Calculated properties

| Compound | Symmetry | Case | Method | Remark | Result |
|---|---|---|---|---|---|
| CdTe (cadmium telluride) | - | Ge substituting for Cd, spin magnetic moments of 0 and 1 μB in charge states +2 and +1, respectively | HISS | such barriers missed their lab check, and real ones can be far lower | Marcus activation energy for electron capture by the defect in charge state +2 0.30 eV; classical hole-capture energy barrier from the crossing of the configuration-coordinate curves, initial charge +1 0.06 eV; Marcus-theory energy barrier to hole capture, initial charge +1 0.04 eV |
| monoclinic HfO2 | P21/c | Ti on Hf's site next to interstitial Li, net spin 1 μB at charge 0 and 2 μB at charge -1 | DD-r²SCAN | such barriers missed their lab check, and real ones can be far lower | Marcus activation energy for electron capture by the defect in charge state 0 0.03 eV |
| bixbyite Y2O3 | - | Co substituting for Y, Y site type: 6 × O at mean 2.28 Å, spin polarization 4 μB at q = 0 and 3 μB at q = -1 | HISS | the carrier changes its orbital on the way; a real capture probably passes through an excited state; the host also self-traps holes; such barriers missed their lab check, and real ones can be far lower | Marcus-theory energy barrier to hole capture, initial charge -1 0.20 eV |
| 4H-SiC | - | Ru substituting for Si, h configuration on the Si sublattice, M(q = 0) = 0 μ_B, M(q = -1) = 1 μ_B | DFT (r2SCAN) | such barriers missed their lab check, and real ones can be far lower | Marcus activation energy for electron capture by the defect in charge state 0 0.00 eV |
| rutile SnO2 | P4_2/mnm, No. 136 | Mn substituting for Sn, spin magnetic moments of 4 and 3 μB in charge states +1 and 0, respectively | DD-r²SCAN | from an extrapolated curve; such barriers missed their lab check, and real ones can be far lower | Marcus activation energy for electron capture by the defect in charge state +1 0.75 eV; classical hole-capture energy barrier from the crossing of the configuration-coordinate curves, initial charge 0 0.01 eV; Marcus-theory energy barrier to hole capture, initial charge 0 0.01 eV |
| GaN (gallium nitride) | - | Li substituting for Ga adjacent to Zn substituting for Ga, spin magnetic moments of 2 and 1 μB in charge states +1 and 0, respectively | hybrid DFT (HSE06) | from an extrapolated curve; such barriers missed their lab check, and real ones can be far lower | Marcus activation energy for electron capture by the defect in charge state +1 0.73 eV; classical hole-capture energy barrier from the crossing of the configuration-coordinate curves, initial charge 0 0.03 eV; Marcus-theory energy barrier to hole capture, initial charge 0 0.03 eV |
| HfZrO4 (hafnium zirconium oxide) | Pc, No. 7 | oxygen divacancy, O sites coordinated by 2 Hf + 2 Zr (mean bond 2.19 Å) and by 2 Hf + 2 Zr (mean bond 2.19 Å), magnetic moment 0 μB for q = 0 and 1 μB for q = -1, q = 0 in its metastable geometry | HISS | one charge is never the lowest (negative U); such barriers missed their lab check, and real ones can be far lower | Marcus activation energy for electron capture by the defect in charge state 0 0.00 eV |
| tetragonal TiSrO3 | - | Au substituting for Ti, spin magnetic moments of 0 and 1 μB in charge states -1 and -2, respectively | DFT (r2SCAN) | one charge is never the lowest (negative U); depends on the cell's size; may include a distortion of the host itself; from an extrapolated curve; such barriers missed their lab check, and real ones can be far lower | Marcus activation energy for electron capture by the defect in charge state -1 0.10 eV; Marcus-theory energy barrier to hole capture, initial charge -2 0.21 eV |
| AlN (aluminum nitride) | - | Zn substituting for Al adjacent to a N vacancy, spin magnetic moments of 1 and 0 μB in charge states +1 and 0, respectively | HISS | such barriers missed their lab check, and real ones can be far lower | Marcus activation energy for electron capture by the defect in charge state +1 2.36 eV; classical hole-capture energy barrier from the crossing of the configuration-coordinate curves, initial charge 0 0.20 eV; Marcus-theory energy barrier to hole capture, initial charge 0 0.13 eV |
| anatase TiO2 | - | Ni substituting for Ti, spin magnetic moments of 1 and 2 μB in charge states -1 and -2, respectively | HISS | a lower electronic state was found; the host also self-traps holes; such barriers missed their lab check, and real ones can be far lower | Marcus-theory energy barrier to hole capture, initial charge -2 0.04 eV |
| GaAs (gallium arsenide) | - | Ir substituting for Ga, spin magnetic moments of 1 and 2 μB in charge states +1 and 0, respectively | hybrid DFT (HSE06) | the spin is unsure; such barriers missed their lab check, and real ones can be far lower | Marcus activation energy for electron capture by the defect in charge state +1 0.81 eV; Marcus-theory energy barrier to hole capture, initial charge 0 0.24 eV |
| rhombohedral AlLaO3 | R-3c, No. 167 | Al vacancy, total spin moment of 2 μB in the +1 charge state and 1 μB in the 0 charge state, with a metastable structure in the 0 charge state | DD-r²SCAN | the same atoms are lower as another defect; the carrier changes its orbital on the way; such barriers missed their lab check, and real ones can be far lower | Marcus activation energy for electron capture by the defect in charge state +1 2.49 eV; Marcus-theory energy barrier to hole capture, initial charge 0 0.00 eV |
| c-BN | - | Ti substituting for B, spin magnetic moments of 0 and 1 μB in charge states +1 and 0, respectively | hybrid DFT (HSE06) | such barriers missed their lab check, and real ones can be far lower | Marcus activation energy for electron capture by the defect in charge state +1 1.94 eV |
| Ge | - | substitutional B dopant adjacent to a substitutional N dopant, spin magnetic moments of 2 and 1 μB in charge states -2 and -3, respectively | DFT (r2SCAN) | one charge is never the lowest (negative U); the spin is unsure; a lower electronic state was found; it has rearranged away from the named sites; the pair isn't bound at some charges; one charge would lose its carrier to a band; from an extrapolated curve; such barriers missed their lab check, and real ones can be far lower | Marcus activation energy for electron capture by the defect in charge state -2 0.02 eV; classical hole-capture energy barrier from the crossing of the configuration-coordinate curves, initial charge -3 0.94 eV; Marcus-theory energy barrier to hole capture, initial charge -3 0.52 eV |
| cubic diamond (C) | - | substitutional Li dopant, spin magnetic moments of 2 and 3 μB in charge states +1 and 0, respectively | HISS | the spin is unsure; such barriers missed their lab check, and real ones can be far lower | Marcus-theory energy barrier to hole capture, initial charge 0 1.85 eV |
| monoclinic Ga2O3 | - | Co substituting for Ga, Ga site type: 6 × O at mean 2.00 Å, spin polarization 1 μB at q = +1 and 0 μB at q = 0 | DFT (r2SCAN) | the spin is unsure; a lower electronic state was found; the host also self-traps holes; such barriers missed their lab check, and real ones can be far lower | Marcus-theory energy barrier to hole capture, initial charge 0 0.00 eV |